DFT results

At the SevenNet-0 (machine-learned potential) level, PbWF₆ (R-3, No. 148) (remark: without LO-TO splitting) shows a highest optical phonon frequency at Γ of 526 cm-1.